Calculated properties

| crystal | case | method | remark | result |
|---|---|---|---|---|
| a-In-Ga-Zn-O (In:Ga:Zn = 1:4:1) containing an O_i defect | charge -2, as an oxide ion, with O bonded to Ga at 1.86 Å, Ga at 1.92 Å, In at 2.23 Å | r2SCAN | a learned potential made the glass | wavenumber of the highest harmonic normal mode of the defect in a frozen host 597 cm⁻¹; QTAIM charge of that O atom -1.32 e |
| Cl occupying the oxygen site in amorphous 2:3:1 In-Ga-Zn oxide | charge +1, as a chloride ion, with Cl bonded to Ga at 2.28 Å, In at 2.41 Å | r2SCAN | a learned potential made the glass | wavenumber of the highest harmonic normal mode of the defect in a frozen host 312 cm⁻¹; QTAIM charge of that Cl atom -0.61 e |
| a-In-Ga-Zn-O (In:Ga:Zn = 1:3:2) containing an F_i defect | q = -1, fluoride, d(F–Ga) = 2.00 Å, d(F–In) = 2.24 Å | r2SCAN | a learned potential made the glass | wavenumber of the highest harmonic normal mode of the defect in a frozen host 351 cm⁻¹; QTAIM charge of that F atom -0.80 e |
| F on O's site in amorphous Ga-Zn oxide (Ga:Zn = 1:1) | charge -1, as a fluoride ion, with two electrons trapped near it, with F bonded to Zn at 2.03 Å, Ga at 2.11 Å, Ga at 2.27 Å | r2SCAN | a learned potential made the glass; the ion has left its site, so it's more like an interstitial near a neutral vacancy | wavenumber of the highest harmonic normal mode of the defect in a frozen host 350 cm⁻¹; QTAIM charge of that F atom -0.81 e |
| interstitial F in amorphous In2O3 | charge -1, as a fluoride ion, with F bonded to In at 2.17 Å, In at 2.19 Å, In at 2.59 Å | r2SCAN | a learned potential made the glass | wavenumber of the highest harmonic normal mode of the defect in a frozen host 391 cm⁻¹; QTAIM charge of that F atom -0.80 e |
| fluorine interstitial (F_i) in amorphous In-Zn oxide with In:Zn = 2:1 | charge -1, as a fluoride ion, with F bonded to Zn at 2.07 Å, In at 2.12 Å, Zn at 2.49 Å | r2SCAN | a learned potential made the glass | wavenumber of the highest harmonic normal mode of the defect in a frozen host 423 cm⁻¹; QTAIM charge of that F atom -0.81 e |
| Cl-doped amorphous In-Ga-O (one Cl_O, In:Ga = 2:1) | charge +1, as a chloride ion, with Cl bonded to In at 2.47 Å, In at 2.61 Å, In at 2.61 Å | r2SCAN | a learned potential made the glass | wavenumber of the highest harmonic normal mode of the defect in a frozen host 281 cm⁻¹; QTAIM charge of that Cl atom -0.63 e |
| Cl on O's site in amorphous Ga-Zn oxide (Ga:Zn = 1:2) | charge +1, as a chloride ion, with Cl bonded to Ga at 2.24 Å, Zn at 2.38 Å, Zn at 2.77 Å | r2SCAN | a learned potential made the glass | wavenumber of the highest harmonic normal mode of the defect in a frozen host 294 cm⁻¹; QTAIM charge of that Cl atom -0.63 e |